DFT results

| Crystal | System | Method | Remark | Electric quadrupole coupling constant C_Q of the O-17 nucleus [MHz] |
|---|---|---|---|---|
| amorphous InGaZnO4 of low density (5.53 g/cm³) | O atom (bonded to 1 Ga and 2 Zn; 3.54 Å from the defect) at an O vacancy holding one H (charge -1; as H on metal; the missing O was bonded to 1 In, 2 Ga and 1 Zn; nearest metals Ga at 1.8 Å, In at 2.5 Å, Ga at 2.5 Å, Zn at 2.7 Å and Zn at 2.9 Å) | LAK on r2SCAN geometries | such values missed their lab check; a learned potential made the glass; it may ionize in a larger cell; metals trap two of the electrons, and in HSE06 such forms are almost never as stable as charge +1; includes a lasting rearrangement of the glass | -4.45 |